Calculated properties

At the r²SCAN level, an O atom (bonded to 1 In and 3 Zn; 2.74 Å from the defect) at interstitial H (charge -1; as H on metal; nearest metals In at 1.9 Å, In at 2.0 Å, Zn at 3.3 Å, Zn at 3.3 Å and Ga at 3.3 Å) in InGaZnO4 in the amorphous phase (remark: such values missed their lab check; a learned potential made the glass; usually not the lowest form at this charge) shows a quadrupole coupling C_Q of ¹⁷O of 1.64 MHz and a field-gradient asymmetry η of 0.81. According to LAK on r²SCAN geometries, an O atom (bonded to 4 In at 2.16 to 2.32 Å) in amorphous phase of In-Ga-Zn-O with 10:1:1 cation stoichiometry (defect-free, quenched sample 2) (remark: such values missed their lab check; a learned potential made the glass) has a quadrupole coupling C_Q of ¹⁷O of 2.43 MHz. According to HSE06 on r²SCAN geometries, an O atom (bonded to 3 In; 3.95 Å from the defect) at an O vacancy holding two H (charge 0; as two H on metals; the missing O was bonded to 4 In; nearest metals In at 1.9 Å, In at 2.2 Å, In at 2.4 Å, In at 2.4 Å and Ga at 3.4 Å) in amorphous In-Ga-Zn oxide (In:Ga:Zn = 3:1:2) (remark: such values missed their lab check; a learned potential made the glass) has a quadrupole coupling C_Q of ¹⁷O of 5.65 MHz. According to r²SCAN, an O atom (bonded to 3 Ga; 3.72 Å from the defect) at an O vacancy holding one H (charge -1; as H on metal; the missing O was bonded to 3 Ga; nearest metals Ga at 1.7 Å, Ga at 1.9 Å, Ga at 2.2 Å, Ga at 2.7 Å and Ga at 3.2 Å) in amorphous Ga2O3 (remark: such values missed their lab check; a learned potential made the glass; metals trap two of the electrons, and in HSE06 such forms are almost never as stable as charge +1) has a quadrupole coupling C_Q of ¹⁷O of 7.39 MHz and a field-gradient asymmetry η of 0.28. According to r²SCAN with semicore states, an O atom (bonded to 1 In, 1 Ga and 1 Zn at 1.83 to 2.17 Å) in amorphous phase of In-Ga-Zn-O with 2:1:1 cation stoichiometry (defect-free, quenched sample 7) (remark: such values missed their lab check; a learned potential made the glass) has a quadrupole coupling C_Q of ¹⁷O of 5.05 MHz. At the r²SCAN level, an O atom (bonded to 3 Zn; 3.11 Å from the defect) at interstitial H (charge -1; as H on metal; nearest metals Zn at 1.7 Å, Ga at 1.7 Å, Ga at 3.1 Å, Ga at 3.4 Å and Zn at 3.5 Å) in amorphous phase of In-Ga-Zn-O with 2:2:1 cation stoichiometry (remark: such values missed their lab check; a learned potential made the glass; usually not the lowest form at this charge) shows a quadrupole coupling C_Q of ¹⁷O of 4.50 MHz and a field-gradient asymmetry η of 0.18. At the r²SCAN level, an O atom (bonded to 2 In and 2 Zn; 2.09 Å from the defect) at an O vacancy holding one H (charge -1; as H on metal; the missing O was bonded to 2 In and 2 Zn; nearest metals Zn at 1.8 Å, In at 2.0 Å, Zn at 2.3 Å, In at 2.7 Å and In at 3.7 Å) in amorphous In-Ga-Zn oxide (In:Ga:Zn = 5:1:6) (remark: such values missed their lab check; a learned potential made the glass; it may ionize in a larger cell; metals trap two of the electrons, and in HSE06 such forms are almost never as stable as charge +1) shows a quadrupole coupling C_Q of ¹⁷O of 2.69 MHz and a field-gradient asymmetry η of 0.40. At the r²SCAN with semicore states level, an O atom (bonded to 4 Zn at 1.94 to 1.98 Å) in amorphous In-Zn-O with In:Zn = 1:3 (defect-free, quenched sample 1) (remark: such values missed their lab check; a learned potential made the glass) shows a quadrupole coupling C_Q of ¹⁷O of 3.00 MHz. At the r²SCAN with semicore states level, an O atom (bonded to 1 In, 1 Ga and 1 Zn at 1.82 to 2.19 Å) in amorphous phase of In-Ga-Zn-O with 1:1:2 cation stoichiometry (defect-free, quenched sample 5) (remark: such values missed their lab check; a learned potential made the glass) shows a quadrupole coupling C_Q of ¹⁷O of 4.66 MHz. At the HSE06 on r²SCAN geometries level, an O atom (bonded to 1 In and 3 Zn; 2.77 Å from the defect) at an O vacancy holding one H (charge +1; as H on metal; the missing O was bonded to 1 Ga and 3 Zn; nearest metals Ga at 1.7 Å, Zn at 1.9 Å, Zn at 2.5 Å, Zn at 2.6 Å and Zn at 3.2 Å) in amorphous phase of In-Ga-Zn-O with 1:1:4 cation stoichiometry (remark: such values missed their lab check; a learned potential made the glass; includes a lasting rearrangement of the glass) shows a quadrupole coupling C_Q of ¹⁷O of -2.77 MHz. According to LAK on r²SCAN geometries, an O atom (bonded to 1 In, 1 Ga and 1 Zn; 3.53 Å from the defect) at an O vacancy holding one H (charge -1; as H on metal; the missing O was bonded to 2 In and 1 Ga; nearest metals Ga at 1.8 Å, In at 2.2 Å, In at 2.2 Å, Ga at 3.4 Å and In at 3.5 Å) in amorphous phase of In-Ga-Zn-O with 2:3:1 cation stoichiometry (remark: such values missed their lab check; a learned potential made the glass; it may ionize in a larger cell; metals trap two of the electrons, and in HSE06 such forms are almost never as stable as charge +1; includes a lasting rearrangement of the glass; the sign means little, as η is near 1) has a quadrupole coupling C_Q of ¹⁷O of 3.70 MHz. At the LAK on r²SCAN geometries level, an O atom (bonded to 3 In; 3.66 Å from the defect) at interstitial H (charge -1; as a hydroxyl; nearest metals Ga at 2.2 Å, Zn at 2.2 Å, Ga at 2.5 Å, Zn at 2.6 Å and In at 3.1 Å) in amorphous phase of In-Ga-Zn-O with 4:2:3 cation stoichiometry (remark: such values missed their lab check; a learned potential made the glass; metals trap two of the electrons, and in HSE06 such forms are almost never as stable as charge +1; includes a lasting rearrangement of the glass) shows a quadrupole coupling C_Q of ¹⁷O of 4.87 MHz. According to r²SCAN, an O atom (bonded to 4 Zn; 3.57 Å from the defect) (the higher in coupling of 2 such) at an O vacancy (charge 0; the missing O was bonded to 4 Zn; nearest metals Zn at 1.5 Å, Zn at 1.7 Å, Zn at 2.0 Å, Zn at 2.1 Å and Zn at 2.8 Å) in amorphous Ga-Zn-O with Ga:Zn = 1:5 (remark: such values missed their lab check; a learned potential made the glass) has a quadrupole coupling C_Q of ¹⁷O of 0.81 MHz and a field-gradient asymmetry η of 0.69. According to r²SCAN, an O atom (bonded to 1 Ga and 2 Zn; 1.78 Å from the defect) at interstitial H (charge +1; as a hydroxyl; nearest metals Ga at 2.4 Å, Zn at 2.6 Å, In at 2.6 Å, Ga at 2.7 Å and Zn at 2.9 Å) in amorphous phase of In-Ga-Zn-O with 1:3:2 cation stoichiometry (remark: such values missed their lab check; a learned potential made the glass) has a quadrupole coupling C_Q of ¹⁷O of -3.47 MHz and a field-gradient asymmetry η of 0.89.